ZrCu2P2(011) slab (space group Pnma, #62) | RPBE | RPBE ΔE_ads(*H): 0.32 eV | CO adsorption energy using the revised PBE functional of Hammer, Hansen and Nørskov: -0.67 eV | RPBE adsorption energy of H relative to that of CO: 0.99 eV
Cs17Pr18CuS36 (space group P3m1) | HSEsol | atomic volume: 30.7 A^3/atom
Ru2ZrGe (space group Fm-3m, #225) | hybrid DFT (HSE06) | net magnetization: 0.00 μB/atom
FeNiSn (space group Cmcm), (010) surface | DFT (r2SCAN) | vacuum work function: 4.74 eV
Na2Ti9N12 (space group C2/m, #12) | DFT (r2SCAN) | mass density: 4.29 g/cm3 | E_hull (compound itself excluded from the hull): 44 meV atom⁻¹ | E_coh: 6.03 eV atom⁻¹ | electronic density of states at the Fermi level N(E_F): 0.25 per eV per atom
KBa4GeSe4 (space group P-42m) | hybrid DFT (HSE06) | calculated direct band gap: 1.59 eV | calculated band gap with SOC: 0.60 eV
Ba2AgScO4(210) slab (space group P4/mmm, #123) | DFT (r2SCAN) | specific surface energy: 0.94 J m⁻²
Y6O6(CN2)2Se (space group P-3m1, #164) | a fit to the RPA's screening (on r2SCAN's bands) | screening parameter: 1.37 Å⁻¹
Zr4N5Te (space group P-3m1, #164) | DFT (PBEsol) | E_f: -1.46 eV atom⁻¹
WMoTeSe3 (space group Pmn21) | hybrid DFT (HSE06) | E_f: -0.55 eV atom⁻¹
NaLu2AgO4 (space group P-3m1) | r2SCAN+rVV10 | effective mass of electrons: 0.79 m0
Be2GeSi7O18 (space group P1, #1) | HSEsol | calculated band gap: 7.08 eV